DFT results

FrHPt in Cmcm by DFT-PBEsol -> elastic Debye temperature 109.9 K
Ag2Ga2LaSr in P-3m1, uniaxial strain ε = +2.4% along [11-20] by PET-OMAD-S (machine-learned potential) -> energy relative to the unstrained cell 3.101 meV/atom, uniaxial stress, positive in tension 1.687 GPa
Na3Ba2CaP2As in Amm2 by DFT-r2SCAN -> density 3.557 g/cm³, mean distance to the nearest neighbour 3.042 Å, lattice constant a 4.590 Å, lattice constant b 13.40 Å, lattice constant c 7.904 Å, mean distance from the As site to its 9 nearest neighbours 3.084 Å
C2GeSZr4 in P-6m2 by DFT-HSE06 -> calculated band gap 0.00 eV
Mg4Se5Zn in I-4m2 by DFT-PBEsol -> hole mass (harmonic mean over directions) 0.491 m_e, shear modulus (Hill average) 16.95 GPa, Young's modulus (Hill average) 45.77 GPa, elastic constant C11 80.01 GPa, elastic constant C12 28.07 GPa
O2Ru2S4Sr in C2, +2% biaxial strain parallel to (001) by DFT-PBEsol (remark: without LO-TO splitting) -> highest zone-center phonon frequency 530 cm-1
Al2Co2Ni in R3m by WC -> density of states within about 0.2 eV of the Fermi level 0.959 states/eV per atom, spin polarisation near the Fermi level -57.18 %, largest spin moment on one atom 1.079 μB
Ba2La2O2SSe2 in C2/m by DFT-HSE06 -> calculated band gap 2.76 eV
InBiO4 in Cmcm by DFT-PBEsol -> lowest optical phonon at the zone centre (negative if imaginary) 28.68 cm⁻¹
AgHfPdRh in Pmmm by PET-MAD-S 1.6 (machine-learned potential) -> shear modulus (Hill average) 71.35 GPa, Young's modulus (Hill average) 186.9 GPa, Poisson's ratio (Hill average) 0.310, longitudinal speed of sound in a polycrystal 4.492 km/s, transverse speed of sound in a polycrystal 2.357 km/s, elastic Debye temperature 311.3 K
As3In7N3Sb in Imm2 by DFT-HSE06 -> volume 22.8 Å³/atom
AlCo3 in I4/mmm by DFT-r2SCAN -> volume 11.3 Å³/atom